Calculated properties

With r²SCAN, we obtain for a neutral Al vacancy in Mg6GaAl (P4/mmm) (64-atom cell) an average displacement of first-nearest-neighbor atoms away from the defect site of 0.051 Å and a displacement d<sub>max</sub> of the most displaced host atom of 0.067 Å. Calculations on a neutral I vacancy defect in rhombohedral thallous iodate (TlIO<sub>3</sub>) (R3m, No. 160) (calculated in a cell of 45 atoms) with PBE0 (remark: doubtful) yield a calculated largest gap near E<sub>F</sub> of 2.919 eV.